Simulation summary

1. IrRh (space group No. 123): GGA-PBEsol calculated energy band gap 0.00 eV
2. Bi$_2$NbO$_{10}$Ta (space group No. 38): LDA V/N 17.8 Å3/atom